## ordered Sn₀.₃Ge₀.₃Si₀.₄ (space group #8), point defect As_Ge (next to 1 Ge, 1 Si and 2 Sn), 1 in 9
MS-B86bl results
remark: doubtful: it includes the strain energy of another functional's geometry
ΔE_sub: 0.5 eV

## MgCd4S2Se3 (space group Cm), In substituting for Cd (site 2 of 4), 1 in 12
HSE06 results
calculated widest band gap in the vicinity of the Fermi level: 1.218 eV
calculated E_LUMO − E_HOMO: 0.000 eV

## SnRhZrLi (space group #216), (110) facet, 9.0 Å film
PBEsol+DMFT results
largest paramagnetic-state d-shell local moment at long times: 0.031 Bohr magnetons
largest instantaneous d-shell magnetic moment: 1.197 Bohr magnetons

## ordered Si₀.₅Sn₀.₅ (space group #5)
r2SCAN results
calculated widest band gap in the vicinity of the Fermi level: 0.411 eV
calculated E_LUMO − E_HOMO: 0.411 eV

## PdBa₂Ge (space group #160), (11-20) facet, 4.5 Å film
HSE06 results
average DOS within approximately ±0.2 eV of the Fermi level: 0.890 states/eV per atom

## SnIrY (space group #62), (001) facet, 15.9 Å film
r2SCAN results
γ_surf: 1.4 J/m^2

## wurtzite InP (space group P63mc), Mo substituting for In, 1 in 18
DD-PBE0 results
net spin magnetization integrated over the cell: 1 Bohr magnetons
maximum local spin moment: 0.747 Bohr magnetons

## TiTa₃C₄ (space group #139), point defect Hf_Ti, 1 in 4
r2SCAN results
unit-cell edge length a: 4.458 Å
lattice parameter c: 8.895 Å
doped-site bond distance d_avg, averaged over the 6 nearest neighbours: 2.257 Å
atomic volume change ΔΩ/Ω_0: 1.133 %